Computed values

rev-vdW-DF2 gives the band of the O-H stretch of weakly hydrogen-bonded OH bonded to Si (the higher in wavenumber of 2 such; one mode per cell) at the reacting site before the step O-HfI3* + NH3 → O-HfI2(NH2)* + HI (earlier: HfI4 binds at O-H and loses I as HI) on OH-terminated α-cristobalite SiO2(101) with 4.9 single Si-OH groups per nm² (1.6 nm² cell) an average bond length for the stretching mode of 0.974 Å.